Calculated properties

When migration of the N atom deeper into Ru at its (10-10) surface (N coverage 4.3 nm⁻² (3 per cell), least strongly bound atom, lowest-energy subsurface site at depth ≤ 2.15 Å → lowest-energy site at depth 2.15–4.3 Å, others stay on the surface) is calculated with rev-vdW-DF2 + harmonic transition-state theory (remark: not checked against measurements), the log₁₀ k (T = 200 °C, k in s⁻¹) is -10.6, the log₁₀ k (T = 300 °C, k in s⁻¹) is -6.5 and the log₁₀ k (T = 400 °C, k in s⁻¹) is -3.6.